DFT results

alpha-tin(II) oxide (P4/nmm, No. 129), interstitial K by r2SCAN+rVV10 => Bader charge of the K atom (defect charge +1) 0.67 e
gaseous Ti(NMe2)2(OH)2, name: bis(dimethylamido)dihydroxotitanium by ωB97M-V//ωB97X-D3(BJ) => change in the cation's energy on relaxing from the neutral's geometry -0.92 eV
reaction Al(CH3CH(CH2)CH3)2* → Al(CH3CH(CH2)CH3)* + CH3CH(CH2)CH3* on Al-terminated γ-TiAl(110) by rev-vdW-DF2 (remark: this method missed its lab check; no saddle, as the path falls straight to the products; the top lies below the separated reactants or products) => energy of the proposed path's top above the adsorbed reactant -0.01 eV
formation of RuH(CH2CHCHCH2)(NH2)(CO)2 from Ru(CH2CHCHCH2)(CO)2 and NH3 by gas-phase oxidative addition by transition-state theory with Eckart tunneling on ωB97M-V//ωB97X-D3(BJ) (remark: this method missed its lab check on rates; part of the path wasn't followed, so the barrier may be higher; may be far slower at low pressure) => log10 of the rate constant in cm³ molecule⁻¹ s⁻¹ (100 °C, high-pressure limit) -26.6, log10 of the rate constant in cm³ molecule⁻¹ s⁻¹ (200 °C, high-pressure limit) -23.9, log10 of the rate constant in cm³ molecule⁻¹ s⁻¹ (300 °C, high-pressure limit) -22.1, log10 of the rate constant in cm³ molecule⁻¹ s⁻¹ (400 °C, high-pressure limit) -20.8
TeEt2 adsorbed on bare Cu(111), coverage 1.14 per nm², intact by r2SCAN+rVV10 => net Bader charge on the adsorbate 0.18 e, work function change on adsorption -1.40 eV
reaction IrCp(CO)2(g) + 5 O2(g) → Ir(s) + 5 CO2(g) + 2 CO(g) + 5/2 H2(g) by r2SCAN+rVV10//rev-vdW-DF2 (remark: this method missed its lab check, putting depositions too far uphill) => electronic reaction energy -18.70 eV, reaction free energy with each gas at 1 bar (200 °C) -21.05 eV, reaction free energy with each gas at 1 bar (300 °C) -21.46 eV, reaction free energy with each gas at 1 bar (400 °C) -21.88 eV
LiAg2Al (Fm-3m, No. 225), (111) top surface, current in that plane and perpendicular to [10-1], single crystal with fully diffuse surfaces by r2SCAN + a Boltzmann size-effect model (remark: not checked against measurements; its bulk resistivity comes from a calculation that missed its lab check) => thin-film resistivity at 295 K (5 nm thick) 13.4 μΩ cm, thin-film resistivity at 295 K (10 nm thick) 9.26 μΩ cm, thin-film resistivity at 295 K (20 nm thick) 6.95 μΩ cm
polar orthorhombic (Pca21) HfO2 with Fe on 6.25% of the cation sites and compensating vacancies on 1.56% of the O sites, stress-free, one quasi-random Hf30Fe2O63 cell, single domain, axis 1 the long one and 3 along the polarization as counted from fluorite by r2SCAN+rVV10 (remark: not checked against measurements) => piezoelectric constant d33 -2.3 pm/V, piezoelectric constant d31 -4.5 pm/V, piezoelectric constant d32 -2.1 pm/V, piezoelectric constant d15 -4.2 pm/V, piezoelectric constant d24 6.5 pm/V, piezoelectric constant d33,f of a clamped film (along c) -4.15 pm/V
4H-SiC(0001), with one OH on each top Si atom, ordered monolayer of the silanetriol C8H20O3Si (O-H* + R-Si(OH)3 → O-Si(OH)2R* + H2O, R = octyl) by optB88-vdW on rev-vdW-DF2 geometries (remark: not checked against measurements; on the hexagonally stacked one of this polytype's two terraces; the silanes aren't cross-linked; a small difference, which magnifies errors) => reaction energy per added molecule (on going from 3.49 to 4.07 per nm², negative if favourable) -1.6 eV, reaction energy per added molecule (on going from 4.07 to 4.88 per nm², negative if favourable) 2.1 eV
monoclinic HfO2 (P21/c), Si on Hf's site next to interstitial N, charge 0, spin 1/2, about C1 symmetry, nucleus: Hf with 7 O at 2.03 to 2.36 Å and 1 N at 2.77 Å, 2.77 Å from the atom with the most spin by HSE06 (remark: this charge is never the stable one; the isotropic part lacks core polarization) => isotropic ¹⁷⁷Hf hyperfine coupling a 22.2 MHz, axial ¹⁷⁷Hf hyperfine coupling b (A∥ = a + 2b) 2.62 MHz
fifth intermediate in the aqueous cleavage of the Ta-O bond of TaO(OH)2-OTaO(OH)2 (a cluster model of Ta2O5) by two HF, 3 further explicit waters, etchant at 1 mol/L, its parts already together, a path on which the metal first binds the new group; at this point: with the bond whole and a new group other than water on the metal by ωB97M-V/SMD//B3LYP-D4 => Ta-O Wiberg bond order (bond to the leaving group) 0.12, intrinsic atomic orbital charge on the central Ta 1.99 e, intrinsic atomic orbital charge on the leaving O -0.70 e
gas-phase ion-pair formation e⁻ + IrCp(py) → Ir(py)⁺ + Cp⁻ + e⁻, py: pyridine by PBE0-D3(BJ)//ωB97X-D3(BJ) (remark: not checked against measurements) => thermochemical threshold energy at 0 K 9.84 eV